compound	space group	system	method	remark	net spin on the atom (in its Voronoi cell) [electrons]
diamond cubic Si	Fd-3m	Cu on Si's site, charge -2, spin 1/2, about Cs symmetry, nucleus: Si with 4 Si at 2.36 Å, 7.54 Å from the atom with the most spin, mean of 2 alike	r2SCAN on HSE06 geometries	-	0.021
4H-silicon carbide	-	Zn at the Si position, 4H polytype, charge 0, spin 1, on the hexagonal site of Si, about Cs symmetry, nucleus: C with 3 Si at 1.84 to 1.87 Å and 1 Zn at 2.08 Å, 3.36 Å from the atom with the most spin, mean of 2 alike	r2SCAN on HSE06 geometries	-	0.345
alpha-quartz silica	P3221, no. 154	native Si interstitial, charge +1, spin 1/2, about C1 symmetry, nucleus: Si with 2 O at 1.61 to 1.85 Å and 1 Si at 2.30 Å, part of the defect and with the most spin	DD-PBE0 on HSE06 geometries	the state is in doubt	0.581
monoclinic hafnium oxide	-	vacancy-Si pair (Va_O–Si_Hf), charge +1, spin 1/2, on the O site with 3 Hf at a mean 2.08 Å, about C1 symmetry, nucleus: Si with 4 O at 1.67 to 1.72 Å, part of the defect, 3.33 Å from the atom with the most spin	r2SCAN on HSE06 geometries	this charge is never the stable one	0.011